Calculated properties

We ran DD-r2SCANH with spin-orbit coupling on Li₃NbO₄ (C2) and found that its theoretical electronic band gap is 5.6 eV. We ran r2SCAN on Mn₂FeH₂ (I4/mmm) and found that its theoretical electronic band gap is 0.0 eV. We ran HSE06 on Ge₃As₂S₃ (Pmn2₁) and found that its theoretical electronic band gap is 1.0 eV. When CrB-type HfAl (Cmcm) is calculated with PBEsol, the theoretical electronic band gap is 0.0 eV. When MgAl2O4 spinel (Fd-3m) is calculated with HSE06, the theoretical electronic band gap is 7.2 eV. When LiAu3S2 (Cccm) is calculated with HSE06, the theoretical electronic band gap is 2.1 eV. When Li₇Si₂ (P6̄m2) is calculated with r2SCAN, the theoretical electronic band gap is 0.0 eV. We ran r2SCAN on Mg₂Ti₂CO₃ (R3̄m) and found that its theoretical electronic band gap is 0.0 eV. We ran HSE06 on Ba₃B₂Se₆ (R3̄c) and found that its theoretical electronic band gap is 3.3 eV. We ran HSE06 on double perovskite Ba₂ZnMoO₆ and found that its theoretical electronic band gap is 3.7 eV. When TlSnF₃ (R3m) is calculated with r2SCAN, the theoretical electronic band gap is 2.8 eV. We ran r2SCAN+rVV10 on BaB2O4 (C2) and found that its theoretical electronic band gap is 5.2 eV. In experiments on BaB2O4 (β, R3c), the band gap is 6.2 eV (single crystal, 298 K, direct).